Compound  Symmetry  Theory  Result
Sc4Pt3Au  R-3m  r²SCAN  absorptive part of the interband relative permittivity at 3 eV 3.4; absorptive part of the interband relative permittivity at 5 eV 15
HoMg2Cu9  P63/mmc  r²SCAN  absorptive part of the interband relative permittivity at 3 eV 8.1; absorptive part of the interband relative permittivity at 5 eV 5.7
Sc5Co4Ni  P4/mmm  r²SCAN  absorptive part of the interband relative permittivity at 3 eV 17; absorptive part of the interband relative permittivity at 5 eV 10
Ti3Pd2Al2  R-3m  r²SCAN  absorptive part of the interband relative permittivity at 0.5 eV 57; absorptive part of the interband relative permittivity at 0.75 eV 51; absorptive part of the interband relative permittivity at 1 eV 33; absorptive part of the interband relative permittivity at 1.25 eV 29; absorptive part of the interband relative permittivity at 1.5 eV 25; absorptive part of the interband relative permittivity at 2 eV 20
CuAu  Pmma  r²SCAN  absorptive part of the interband relative permittivity at 0.5 eV 62; absorptive part of the interband relative permittivity at 0.75 eV 26; absorptive part of the interband relative permittivity at 1 eV 11; absorptive part of the interband relative permittivity at 1.25 eV 5.1; absorptive part of the interband relative permittivity at 1.5 eV 3.3; absorptive part of the interband relative permittivity at 2 eV 8.1
CaCu2Sb2  P4/nmm  r²SCAN  absorptive part of the interband relative permittivity at 3 eV 18; absorptive part of the interband relative permittivity at 5 eV 6.4
cubic Laves phase CaPd2  -  r²SCAN  absorptive part of the interband relative permittivity at 0.5 eV 30; absorptive part of the interband relative permittivity at 0.75 eV 40; absorptive part of the interband relative permittivity at 1 eV 37; absorptive part of the interband relative permittivity at 1.25 eV 36; absorptive part of the interband relative permittivity at 1.5 eV 34; absorptive part of the interband relative permittivity at 2 eV 14
Sc4PdGa2Al  R-3m  r²SCAN  absorptive part of the interband relative permittivity at 0.5 eV 41; absorptive part of the interband relative permittivity at 0.75 eV 28; absorptive part of the interband relative permittivity at 1 eV 28; absorptive part of the interband relative permittivity at 1.25 eV 23; absorptive part of the interband relative permittivity at 1.5 eV 23; absorptive part of the interband relative permittivity at 2 eV 18
La2Pt4Ga5  Fmmm  r²SCAN  absorptive part of the interband relative permittivity at 0.5 eV 72; absorptive part of the interband relative permittivity at 0.75 eV 46; absorptive part of the interband relative permittivity at 1 eV 34; absorptive part of the interband relative permittivity at 1.25 eV 20; absorptive part of the interband relative permittivity at 1.5 eV 19; absorptive part of the interband relative permittivity at 2 eV 17
Heusler Pd2MnSb  -  r²SCAN  absorptive part of the interband relative permittivity at 3 eV 12; absorptive part of the interband relative permittivity at 5 eV 8.5
D03 Fe3Ge  -  r²SCAN  absorptive part of the interband relative permittivity at 0.5 eV 25; absorptive part of the interband relative permittivity at 0.75 eV 5.4; absorptive part of the interband relative permittivity at 1 eV 5.4; absorptive part of the interband relative permittivity at 1.25 eV 11; absorptive part of the interband relative permittivity at 1.5 eV 15; absorptive part of the interband relative permittivity at 2 eV 24
Sc4Pt2ZnGa  R-3m  r²SCAN  absorptive part of the interband relative permittivity at 3 eV 10; absorptive part of the interband relative permittivity at 5 eV 12
SrYAg2  Amm2  r²SCAN  absorptive part of the interband relative permittivity at 3 eV 5.1; absorptive part of the interband relative permittivity at 5 eV 3.8
MoPd4Pt5  P4/mmm  r²SCAN  absorptive part of the interband relative permittivity at 0.5 eV 190; absorptive part of the interband relative permittivity at 0.75 eV 88; absorptive part of the interband relative permittivity at 1 eV 60; absorptive part of the interband relative permittivity at 1.25 eV 45; absorptive part of the interband relative permittivity at 1.5 eV 33; absorptive part of the interband relative permittivity at 2 eV 22
Mg3PdGa12  P4/mmm  r²SCAN  absorptive part of the interband relative permittivity at 0.5 eV 172; absorptive part of the interband relative permittivity at 0.75 eV 130; absorptive part of the interband relative permittivity at 1 eV 101; absorptive part of the interband relative permittivity at 1.25 eV 64; absorptive part of the interband relative permittivity at 1.5 eV 40; absorptive part of the interband relative permittivity at 2 eV 21
Sc2PdZn  Fm-3m  r²SCAN  absorptive part of the interband relative permittivity at 3 eV 8.4; absorptive part of the interband relative permittivity at 5 eV 9.2